Simulation summary

| formula | case | functional | remark | energy relative to the rutile phase [meV per formula unit] |
|---|---|---|---|---|
| anatase TiO2 supercell of 8 formula units with 2 Y substituting for Ti and 2 F for O | energetically preferred among sampled configurations, mechanically free | DFT-LDA | the same calculation in r2SCAN+rVV10 missed its lab check; the rutile cell is partly reconstructed; the anatase cell is partly reconstructed; these methods wrongly put other TiO2 phases below rutile | -140.6 |
| α-PbO2-type TiO2 with 1 P for Ti and 1 N for O in 8 formula units | lowest arrangement found, stress-free | DFT-LDA | the same calculation in r2SCAN+rVV10 missed its lab check; these methods wrongly put other TiO2 phases below rutile; the α-PbO2-type cell's phonons weren't tested | 12.6 |
| brookite TiO2 with 2 Zn for Ti and 2 O vacancies in 8 formula units | energetically preferred among sampled configurations, mechanically free | DFT-LDA | the same calculation in r2SCAN+rVV10 missed its lab check; the rutile cell is probably only metastable; these methods wrongly put other TiO2 phases below rutile; the brookite cell's phonons weren't tested | -88.1 |
| anatase TiO2 supercell of 8 formula units with 1 B substituting for Ti and 1 F for O | energetically preferred among sampled configurations, mechanically free | DFT-LDA | the same calculation in r2SCAN+rVV10 missed its lab check; these methods wrongly put other TiO2 phases below rutile | 22.8 |
| anatase TiO2 supercell of 8 formula units with 1 Ga substituting for Ti and 1 Cl for O | energetically preferred among sampled configurations, mechanically free | r2SCAN+rVV10 | this method missed its lab check; these methods wrongly put other TiO2 phases below rutile | 59.2 |
| TiO2 (anatase, 8 f.u.) with Ti partially replaced by 2 Ga and 1 W | energetically preferred among sampled configurations, mechanically free | HSE06 on r2SCAN+rVV10 geometries | the same calculation in r2SCAN+rVV10 missed its lab check; these methods wrongly put other TiO2 phases below rutile | -52.1 |
| Te-substituted anatase TiO2 (1 Te on Ti sites per 16 formula units) | cell relaxed at zero pressure | GGA-PBEsol | the same calculation in r2SCAN+rVV10 missed its lab check; these methods wrongly put other TiO2 phases below rutile | -35.5 |
| TiO2 (anatase, 8 f.u.) with Ti partially replaced by 2 Sc and 2 Ta | energetically preferred among sampled configurations, mechanically free | DFT-LDA | the same calculation in r2SCAN+rVV10 missed its lab check; these methods wrongly put other TiO2 phases below rutile | -25.8 |
| α-PbO2-type TiO2 supercell (8 formula units) containing 1 Ge on the Ti sublattice | cell relaxed at zero pressure | r2SCAN+rVV10 | this method missed its lab check; these methods wrongly put other TiO2 phases below rutile; the α-PbO2-type cell's phonons weren't tested | -26.7 |
| anatase TiO2 with 1 Sc for Ti and 1 interstitial Li in 8 formula units | lowest arrangement found, stress-free | r2SCAN+rVV10 | this method missed its lab check; these methods wrongly put other TiO2 phases below rutile | -30.8 |
| anatase TiO2 with 2 Y for Ti and 1 O vacancy in 8 formula units | lowest arrangement found, stress-free | HSE06 on r2SCAN+rVV10 geometries | the same calculation in r2SCAN+rVV10 missed its lab check; the anatase cell is probably only metastable; the anatase cell is partly reconstructed; these methods wrongly put other TiO2 phases below rutile | -93.4 |
| brookite TiO2 with 2 Al for Ti and 2 Sb for Ti in 8 formula units | energetically preferred among sampled configurations, mechanically free | DFT-LDA | the same calculation in r2SCAN+rVV10 missed its lab check; these methods wrongly put other TiO2 phases below rutile; the brookite cell's phonons weren't tested | 81.5 |
| Sn-substituted anatase TiO2 (1 Sn on Ti sites per 16 formula units) | cell relaxed at zero pressure | DFT-LDA | the same calculation in r2SCAN+rVV10 missed its lab check; these methods wrongly put other TiO2 phases below rutile | -17.8 |
| α-PbO2-type TiO2 co-doped with 1 Sc on Ti sites and 1 Cl on O sites in 8 formula units | energetically preferred among sampled configurations, mechanically free | GGA-PBEsol | the same calculation in r2SCAN+rVV10 missed its lab check; these methods wrongly put other TiO2 phases below rutile; the α-PbO2-type cell's phonons weren't tested | 33.0 |
| anatase TiO2 supercell of 8 formula units with 2 V substituting for Ti and 2 N for O | energetically preferred among sampled configurations, mechanically free | DFT-LDA | the same calculation in r2SCAN+rVV10 missed its lab check; these methods wrongly put other TiO2 phases below rutile | -50.0 |
| α-PbO2-type TiO2 with 3 Zr for Ti in 8 formula units | one quasi-random cell, stress-free | GGA-PBEsol | the same calculation in r2SCAN+rVV10 missed its lab check; these methods wrongly put other TiO2 phases below rutile; the α-PbO2-type cell's phonons weren't tested | -42.8 |